Calculated properties

DFT-LDA run on Pca21-phase Hf0.5Zr0.5O2 doped with 3.12% Gd and 3.12% Sc (cation-site basis) and containing 1.56% compensating O vacancies (O-site basis), stress-free, one quasi-random Hf15Zr15GdScO63 cell, single domain, axis 1 the long one and 3 along the polarization as counted from fluorite (remark: not checked against measurements) finished: elastic constant C44 = 85 GPa, elastic constant C55 = 86 GPa, elastic constant C66 = 121 GPa
DFT (PBEsol) run on Hf0.5Zr0.5O2:Al (Pca2₁, 6.25% cation-site substitution, 1.56% of O sites vacant for charge balance), (111) film at -1% biaxial strain, one quasi-random Hf15Zr15Al2O63 cell, single domain, axis 1 the long one and 3 along the polarization as counted from fluorite (remark: not checked against measurements) finished: elastic constant C44 = 71 GPa, elastic constant C55 = 52 GPa, elastic constant C66 = 99 GPa
HSE06 hybrid DFT run on polar orthorhombic Hf0.5Zr0.5O2 containing Sn on 6.25% of cation sites and uncompensated V_O on 3.12% of O sites, stress-free, one quasi-random Hf15Zr15Sn2O62 cell, single domain, axis 1 the long one and 3 along the polarization as counted from fluorite (remark: not checked against measurements) finished: elastic constant C44 = 85 GPa, elastic constant C55 = 77 GPa, elastic constant C66 = 106 GPa
r2SCAN+rVV10 run on polar orthorhombic (Pca21) Hf0.5Zr0.5O2 with Ba on 3.12% of the cation sites and compensating vacancies on 1.56% of the O sites, (001) film at +3% biaxial strain, one quasi-random Zr16Hf15BaO63 cell, single domain, axis 1 the long one and 3 along the polarization as counted from fluorite (remark: not checked against measurements) finished: elastic constant C44 = 76 GPa, elastic constant C55 = 38 GPa, elastic constant C66 = 79 GPa
DFT-LDA run on polar orthorhombic (Pca21) HfO2 with Mg on 3.12% of the cation sites and compensating vacancies on 1.56% of the O sites, (111) film at -3% biaxial strain, one quasi-random Hf31MgO63 cell, single domain, axis 1 the long one and 3 along the polarization as counted from fluorite (remark: not checked against measurements) finished: elastic constant C44 = 92 GPa, elastic constant C55 = 102 GPa, elastic constant C66 = 140 GPa
r2SCAN meta-GGA run on ZrO2:Pb (Pca2₁, 9.38% cation-site substitution, 4.69% of O sites vacant for charge balance), stress-free, one quasi-random Zr29Pb3O61 cell, single domain, axis 1 the long one and 3 along the polarization as counted from fluorite (remark: not checked against measurements) finished: elastic constant C44 = 71 GPa, elastic constant C55 = 60 GPa, elastic constant C66 = 81 GPa
HSE06 hybrid DFT run on polar orthorhombic (Pca21) HfO2 with Mo on 12.5% of the cation sites and compensating vacancies on 6.25% of the cation sites, stress-free, one quasi-random Hf26Mo4O64 cell, single domain, axis 1 the long one and 3 along the polarization as counted from fluorite (remark: not checked against measurements) finished: elastic constant C44 = 71 GPa, elastic constant C55 = 38 GPa, elastic constant C66 = 74 GPa
r2SCAN meta-GGA run on polar orthorhombic (Pca21) ZrO2 with Lu on 3.12% of the cation sites and Ta on 3.12% of the cation sites, stress-free, one quasi-random Zr30LuTaO64 cell, single domain, axis 1 the long one and 3 along the polarization as counted from fluorite (remark: not checked against measurements) finished: elastic constant C44 = 86 GPa, elastic constant C55 = 83 GPa, elastic constant C66 = 120 GPa
r2SCAN meta-GGA run on polar orthorhombic (Pca21) Hf0.5Zr0.5O2 with Ca on 3.12% of the cation sites, compensating vacancies on 1.56% of the O sites and uncompensated vacancies on 3.12% of the O sites, stress-free, one quasi-random Zr16Hf15CaO61 cell, single domain, axis 1 the long one and 3 along the polarization as counted from fluorite (remark: not checked against measurements) finished: elastic constant C44 = 82 GPa, elastic constant C55 = 78 GPa, elastic constant C66 = 112 GPa
r2SCAN+rVV10 run on HfO2:Sr (Pca2₁, 3.12% cation-site substitution, 1.56% of O sites vacant for charge balance), (001) film at +1% biaxial strain, one quasi-random Hf31SrO63 cell, single domain, axis 1 the long one and 3 along the polarization as counted from fluorite (remark: not checked against measurements) finished: elastic constant C44 = 92 GPa, elastic constant C55 = 82 GPa, elastic constant C66 = 117 GPa
DFT-LDA run on polar orthorhombic (Pca21) ZrO2 with Mg on 3.12% of the cation sites and Ta on 6.25% of the cation sites, stress-free, one quasi-random Zr29Ta2MgO64 cell, single domain, axis 1 the long one and 3 along the polarization as counted from fluorite (remark: not checked against measurements) finished: elastic constant C44 = 85 GPa, elastic constant C55 = 91 GPa, elastic constant C66 = 127 GPa
HSE06 hybrid DFT run on polar orthorhombic (Pca21) ZrO2 with Ga on 3.12% of the cation sites and Ta on 3.12% of the cation sites, stress-free, one quasi-random Zr30GaTaO64 cell, single domain, axis 1 the long one and 3 along the polarization as counted from fluorite (remark: not checked against measurements) finished: elastic constant C44 = 85 GPa, elastic constant C55 = 75 GPa, elastic constant C66 = 114 GPa
r2SCAN meta-GGA run on o-Hf0.5Zr0.5O2 (Pca2₁, polar) with 3.12% of O sites vacant and uncompensated, stress-free, one quasi-random Hf16Zr16O62 cell, single domain, axis 1 the long one and 3 along the polarization as counted from fluorite (remark: not checked against measurements) finished: elastic constant C44 = 91 GPa, elastic constant C55 = 89 GPa, elastic constant C66 = 129 GPa
DFT-LDA run on ZrO2:Sm (Pca2₁, 6.25% cation-site substitution, 1.56% of O sites vacant for charge balance), stress-free, one quasi-random Zr30Sm2O63 cell, single domain, axis 1 the long one and 3 along the polarization as counted from fluorite (remark: not checked against measurements) finished: elastic constant C44 = 81 GPa, elastic constant C55 = 80 GPa, elastic constant C66 = 113 GPa
r2SCAN+rVV10 run on Hf0.5Zr0.5O2:Ca (Pca2₁, 3.12% cation-site substitution, 1.56% of O sites vacant for charge balance), (111) film at -1% biaxial strain, one quasi-random Zr16Hf15CaO63 cell, single domain, axis 1 the long one and 3 along the polarization as counted from fluorite (remark: not checked against measurements) finished: elastic constant C44 = 90 GPa, elastic constant C55 = 89 GPa, elastic constant C66 = 125 GPa
DFT (PBEsol) run on Pca2₁ Hf0.5Zr0.5O2, (011) film at +2% biaxial strain, one quasi-random Hf16Zr16O64 cell, single domain, axis 1 the long one and 3 along the polarization as counted from fluorite (remark: not checked against measurements) finished: elastic constant C44 = 83 GPa, elastic constant C55 = 71 GPa, elastic constant C66 = 113 GPa